Task: estimate the HSE06-D3(BJ) on r2SCAN+rVV10 geometries result for one F atom on free-standing graphene with a six-atom hole (one ring) whose 6 rim atoms each carry one H (remark: barely checked against measurements).
Answer: binding energy (at its deepest site, against the free atom, positive if bound) 2.46 eV and energy relative to ½ F2 (at its deepest site) -1.71 eV

Q: What does LAK on r2SCAN geometries give for an O atom (neighbours Zn at 1.82 Å (which has 3 O), Zn at 1.87 Å (3 O), Zn at 1.88 Å (4 O); 3.6 Å from the defect) at an O vacancy (charge +1; the missing O was bonded to 1 Ga and 3 Zn; nearest metals Zn at 1.7 Å, Zn at 1.9 Å, Zn at 2.2 Å, Zn at 2.9 Å and Ga at 2.9 Å) in amorphous mixed oxide of indium, gallium and zinc in the atomic proportions 1:3:6 (remark: a learned potential made the glass; this form is never the stable one in HSE06)?
A: The net s spin on the atom (in its PAW sphere) is 0.003 electrons and the net p spin on the atom (in its PAW sphere) is 0.036 electrons.

Task: estimate the B2GP-PLYP-D3(BJ)//ωB97X-D3(BJ) result for gaseous Co(acac)⁺ (quartet, cation of: (acetylacetonato)cobalt).
Answer: electronic energy of the doublet relative to the quartet 0.70 eV

Q: What does RPBE ΔSCF on r2SCAN+rVV10 geometries give for a C atom (bonded to 3 H and Al, and to Ir of the surface) of intact adsorbed AlMe2(OiPr) on bare Ir(111) (coverage 0.98 per nm²) (remark: not checked against measurements; partly dissociated, with a bond stretched by over 18%)?
A: The core-level C 1s binding-energy shift (relative to C bonded to 3 H and Al in gaseous AlMe2(OiPr), after adding the adsorbate-free surface's work function) is -0.49 eV.